Q: What does DFT-HSE06 give for ZrNi2Cu3 (No. 191) (remark: doubtful: it includes the strain energy of another functional's geometry)?
A: The formation energy is -0.11 eV/atom.

Q: What does rev-vdW-DF2 give for LaNi2Ga (No. 166)?
A: The formation energy is -0.54 eV/atom.